Relaxed structures from a DFT study of these cases:
- the sublimation Mg4(OiPr)4(Me)4(s) → Mg4(OiPr)4(Me)4(g); molecular crystal
- the sublimation 1/4 Mg4(OiPr)4(Me)4(s) → MgC4H10O(g); molecular crystal
- gaseous Mg4(OiPr)4(Me)4 in the saturated vapor over solid Mg4(OiPr)4(Me)4; molecular crystal
- gaseous MgC4H10O in the saturated vapor over solid Mg4(OiPr)4(Me)4; molecular crystal
- gaseous MgC4H10O, the monomer of Mg4(OiPr)4(Me)4

They can include metastable forms, forms that only their symmetry keeps from distorting, and reference structures, such as a clean host or a free molecule. Many lattices were held, and may come from another functional.

The crystal (MgC4H10O), relaxed in rev-vdW-DF2 with the lattice free:
{"group": "P2/c", "cell": {"a": 9.523, "b": 9.473, "c": 14.221, "beta": 110.18}, "sites": [["C", "4g", 0.0979, 0.4426, 0.13], ["C", "4g", 0.1707, 0.1432, 0.5755], ["C", "4g", 0.1956, 0.2217, 0.8473], ["C", "4g", 0.2438, 0.4129, 0.1121], ["C", "4g", 0.293, 0.2599, 0.1353], ["C", "4g", 0.3347, 0.3766, 0.4164], ["C", "4g", 0.363, 0.194, 0.8782], ["C", "4g", 0.3966, 0.0394, 0.8654], ["H", "4g", 0.0078, 0.3749, 0.0817], ["H", "4g", 0.0637, 0.4463, 0.6137], ["H", "4g", 0.0656, 0.2039, 0.5432], ["H", "4g", 0.1102, 0.4197, 0.2087], ["H", "4g", 0.1388, 0.1933, 0.7679], ["H", "4g", 0.1433, 0.0542, 0.6165], ["H", "4g", 0.146, 0.1579, 0.8927], ["H", "4g", 0.1729, 0.3339, 0.8574], ["H", "4g", 0.1929, 0.0968, 0.5105], ["H", "4g", 0.208, 0.1872, 0.0872], ["H", "4g", 0.2152, 0.3976, 0.4027], ["H", "4g", 0.2283, 0.4356, 0.0328], ["H", "4g", 0.308, 0.2347, 0.214], ["H", "4g", 0.3434, 0.2618, 0.4059], ["H", "4g", 0.3436, 0.007, 0.7864], ["H", "4g", 0.3519, 0.0282, 0.4115], ["H", "4g", 0.3945, 0.3978, 0.497], ["H", "4g", 0.3993, 0.2395, 0.1229], ["H", "4g", 0.4178, 0.2238, 0.9578], ["H", "4g", 0.4818, 0.0207, 0.6115], ["Mg", "4g", 0.3479, 0.2739, 0.6629], ["Mg", "4g", 0.4234, 0.4983, 0.8272], ["O", "4g", 0.3606, 0.4928, 0.6734], ["O", "4g", 0.4275, 0.2823, 0.8195]]}

A free molecule (16 C, 40 H, 4 Mg and 4 O atoms), relaxed in rev-vdW-DF2:
64
pbc="F F F"
H -0.58 -1.661 3.544
H -2.208 -2.316 3.841
H -2.019 -0.598 3.408
H -3.633 -0.905 1.425
H -3.296 -2.179 0.207
H -3.834 -2.626 1.844
H -3.41 -0.003 -2.102
H -3.639 1.284 -0.874
H -3.955 1.622 -2.592
H -0.304 1.547 -3.629
H -1.959 1.779 -4.241
H -1.428 0.153 -3.739
H 3.762 -0.142 -1.368
H 4.381 -1.797 -1.603
H 3.729 -1.321 -0.017
H 1.013 -1.839 -3.354
H 2.755 -2.107 -3.6
H 2.148 -0.449 -3.351
H 3.28 1.05 2.045
H 3.408 2.801 2.352
H 3.206 2.216 0.683
H -0.129 1.953 3.439
H 1.412 2.644 4.001
H 1.299 0.894 3.682
H -1.374 -2.991 1.582
H -1.76 2.587 -1.883
H 2.08 -2.719 -1.272
H 1.054 3.123 1.573
H -1.456 -2.598 -3.398
H -2.814 -2.705 -2.276
H -1.401 -3.741 -2.053
H -3.779 1.855 1.642
H -2.656 3.217 1.663
H -2.673 2.066 3.002
H 2.241 -3.047 2.422
H 1.999 -1.788 3.637
H 3.357 -1.681 2.515
H 1.816 3.57 -2.032
H 2.13 2.321 -3.24
H 3.236 2.531 -1.881
C -1.631 -1.613 3.22
C -3.216 -1.915 1.273
C -3.297 1.075 -1.899
C -1.351 1.229 -3.507
C 3.602 -1.201 -1.104
C 2.017 -1.503 -3.051
C 2.911 2.041 1.73
C 0.966 1.887 3.337
C -1.768 -1.969 1.745
C -1.847 1.502 -2.092
C 2.217 -1.655 -1.548
C 1.399 2.121 1.895
C -1.71 -2.716 -2.329
C -2.744 2.142 1.901
C 2.288 -1.954 2.583
C 2.166 2.529 -2.155
O -0.958 -1.059 0.944
O -0.999 0.807 -1.132
O 1.199 -0.889 -0.838
O 0.758 1.142 1.026
Mg -0.818 -1.25 -1.109
Mg -1.299 0.977 0.906
Mg 1.083 -0.888 1.225
Mg 1.034 1.161 -1.022

A free molecule (16 C, 40 H, 4 Mg and 4 O atoms), relaxed in rev-vdW-DF2:
64
pbc="F F F"
H -3.633 -0.653 1.437
H -3.973 -2.318 1.966
H -3.458 -2.018 0.286
H -0.341 -3.428 1.929
H -2 -3.982 2.262
H -1.498 -3.672 0.579
H -2.085 3.257 -1.052
H -0.597 3.319 -2.053
H -2.195 3.496 -2.815
H -3.753 1.424 -2.985
H -3.631 1.198 -1.221
H -3.195 -0.137 -2.338
H 3.839 -0.321 -1.126
H 4.388 -2.006 -1.321
H 3.662 -1.492 0.221
H 1.134 -1.89 -3.275
H 2.873 -2.245 -3.417
H 2.334 -0.558 -3.209
H 3.25 1.141 2.061
H 3.338 2.9 2.34
H 3.165 2.283 0.679
H -0.196 1.999 3.399
H 1.323 2.73 3.971
H 1.248 0.972 3.682
H -1.742 -1.553 2.8
H -1.271 1.205 -3.197
H 2.027 -2.81 -1.133
H 0.986 3.158 1.53
H -1.077 -3.661 -2.373
H -1.637 -2.377 -3.45
H -2.68 -2.952 -2.145
H -3.732 2.21 1.3
H -2.442 3.254 1.909
H -2.956 1.846 2.845
H 2.381 -2.92 2.458
H 1.555 -1.993 3.715
H 3.067 -1.394 3.025
H 2.212 3.452 -1.852
H 1.965 2.401 -3.251
H 3.345 2.136 -2.179
C -3.315 -1.702 1.334
C -1.393 -3.323 1.621
C -1.641 2.972 -2.021
C -3.158 0.953 -2.187
C 3.61 -1.37 -0.872
C 2.134 -1.602 -2.914
C 2.863 2.119 1.726
C 0.901 1.953 3.315
C -1.859 -1.878 1.747
C -1.723 1.464 -2.219
C 2.234 -1.755 -1.402
C 1.348 2.169 1.874
C -1.632 -2.705 -2.394
C -2.754 2.197 1.816
C 2.115 -1.893 2.767
C 2.272 2.4 -2.189
O -1.011 -1.017 0.932
O -0.941 0.791 -1.19
O 1.215 -0.937 -0.758
O 0.738 1.162 1.015
Mg -0.796 -1.266 -1.106
Mg -1.315 1.022 0.827
Mg 1.017 -0.864 1.296
Mg 1.094 1.108 -1.017

A free molecule (4 C, 10 H, 1 Mg and 1 O atoms), relaxed in rev-vdW-DF2:
16
pbc="F F F"
H 2.848 0.662 -3.289
H 2.643 2.299 -2.633
H 1.548 1.706 -3.898
H -0.585 -2.542 0.307
H -1.218 -2.288 1.958
H 0.444 -1.77 1.547
H -0.091 0.624 2.314
H -1.48 1.485 1.592
H -1.76 0.138 2.731
H -2.144 -0.595 0.382
O -0.319 0.032 -0.308
Mg 0.813 0.666 -1.531
C 2.099 1.412 -2.992
C -0.588 -1.854 1.165
C -1.112 0.5 1.917
C -1.097 -0.476 0.738

A free molecule (4 C, 10 H, 1 Mg and 1 O atoms), relaxed in rev-vdW-DF2:
16
pbc="F F F"
H -2.614 -3.047 1.878
H -2.989 -1.565 2.783
H -1.652 -2.611 3.305
H 0.812 -0.798 -2.364
H 1.405 0.826 -2.812
H -0.296 0.602 -2.309
H -0.004 2.369 -0.463
H 1.301 2.169 0.74
H 1.702 2.611 -0.944
H 2.172 0.201 -0.525
O 0.297 -0.231 0.185
Mg -0.852 -1.13 1.209
C -2.165 -2.201 2.422
C 0.741 0.274 -2.127
C 1.028 2.008 -0.314
C 1.115 0.522 -0.665
